Computed values

rev-vdW-DF2 gives TaPtSe4 in P2/m an a-axis lattice constant of 5.905 Å, a b of 3.650 Å, a lattice parameter c of 6.286 Å, a mass density of 8.480 g/cm³, an avg. NN distance rNN of 2.567 Å and a β (conventional cell) of 90.37 degrees. DFT-r2SCAN predicts that Mg2RhCuO6 in R3 has an a-axis lattice constant of 5.057 Å, a lattice parameter c of 13.44 Å, a mass density of 5.207 g/cm³, an avg. NN distance rNN of 1.950 Å, a shortest Rh–neighbor distance in the first coordination shell of 1.929 Å and a largest Rh–ligand distance in the first coordination shell of 2.010 Å. Measurements on unstrained TiAl2 (HfGa2 type, I41/amd) find a = 3.976, c = 24.36 Å. Measurements on unstrained TiAl2 (I41/amd) find a density of 3.512 g/cm³ (X-ray density). DFT-r2SCAN predicts that r-TiAl2 (biaxial ε∥ = +1.5%, (001) plane) has an a-axis lattice constant of 4.008 Å, a lattice parameter c of 23.93 Å, a mass density of 3.518 g/cm³, an avg. NN distance rNN of 2.734 Å, a shortest Ti–neighbor distance in the first coordination shell of 2.738 Å and a largest Ti–ligand distance in the first coordination shell of 3.011 Å. Experimentally, unstrained MoN (hexagonal) has a density of 9.18 g/cm³ (theoretical density). DFT-r2SCAN predicts that orthorhombic molybdenum mononitride in Pnma (-2.4% uniaxial deformation along [001]) has an a-axis lattice constant of 5.670 Å, a b of 2.869 Å, a lattice parameter c of 4.901 Å, a mass density of 9.159 g/cm³, an avg. NN distance rNN of 2.147 Å and a shortest Mo–neighbor distance in the first coordination shell of 2.147 Å. DFT-r2SCAN predicts that trigonal Pt3Pd2Cu in P-3m1 (P = 6 GPa) has an a-axis lattice constant of 2.722 Å, a lattice parameter c of 13.35 Å, a mass density of 16.70 g/cm³, an avg. NN distance rNN of 2.665 Å, a shortest Pd–neighbor distance in the first coordination shell of 2.722 Å and a largest Pd–ligand distance in the first coordination shell of 2.792 Å. DFT-HSE06 gives SrSc2S3O in Cmc21 (+1.5% biaxial strain in the (001) plane) an a-axis lattice constant of 3.687 Å, a b of 11.93 Å, a lattice parameter c of 12.72 Å, a mass density of 3.437 g/cm³, an avg. NN distance rNN of 2.401 Å and a shortest Sr–neighbor distance in the first coordination shell of 2.874 Å. When Zr0.5Ti0.5O2 (orthorhombic, Pbcn) at ambient pressure is measured, the density is 5.15 g/cm³ (theoretical density from unit cell). DFT-PBEsol predicts that tetragonal ordered Zr0.5Ti0.5O2 in I41md (P = 6 GPa) has an a-axis lattice constant of 6.611 Å, a lattice parameter c of 6.163 Å, a mass density of 5.008 g/cm³, an avg. NN distance rNN of 1.951 Å, a shortest Zr–neighbor distance in the first coordination shell of 2.039 Å and a largest Zr–ligand distance in the first coordination shell of 2.085 Å. DFT-r2SCAN predicts that monoclinic Ba4Zn2PNAs2 in Pm (biaxial ε∥ = -1.5%, (001) plane) has an a-axis lattice constant of 7.236 Å, a b of 4.229 Å, a lattice parameter c of 9.674 Å, a mass density of 5.116 g/cm³, an avg. NN distance rNN of 2.491 Å and a shortest N–neighbor distance in the first coordination shell of 1.918 Å. r2SCAN+rVV10 predicts that trigonal W3Se2Te4 in P3m1 (+0.8% uniaxial deformation along [1-100]) has an a-axis lattice constant of 3.477 Å, a lattice parameter c of 21.50 Å, a mass density of 9.042 g/cm³, an avg. NN distance rNN of 2.664 Å, a shortest Se–neighbor distance in the first coordination shell of 2.569 Å and a largest Se–ligand distance in the first coordination shell of 2.577 Å. DFT-r2SCAN gives orthorhombic W2NiPt in Pmm2 (P = 2 GPa) an a-axis lattice constant of 2.695 Å, a b of 4.361 Å, a lattice parameter c of 4.828 Å, a mass density of 18.19 g/cm³, an avg. NN distance rNN of 2.679 Å and a mean distance d_avg of the 12 nearest atoms from the W site of 2.721 Å. Experimentally, CuInS2 (chalcopyrite, I-42d) at ambient pressure has a = 5.52 Å (300 K). Experimentally, CuInS2 (roquesite, I-42d) at ambient pressure has a density of 4.74 g/cm³ (X-ray density). DFT-HSE06 gives roquesite (copper indium disulfide) (P = 3 GPa) an a-axis lattice constant of 5.463 Å, a lattice parameter c of 11.05 Å, a mass density of 4.885 g/cm³, an avg. NN distance rNN of 2.339 Å, a shortest S–neighbor distance in the first coordination shell of 2.302 Å and a largest S–ligand distance in the first coordination shell of 2.452 Å. DFT-r2SCAN gives ZrScCu2Si2 in P21/m an a-axis lattice constant of 6.521 Å, a b of 3.958 Å, a lattice parameter c of 7.207 Å, a mass density of 5.702 g/cm³, an avg. NN distance rNN of 2.508 Å and a β (conventional cell) of 90.20 degrees.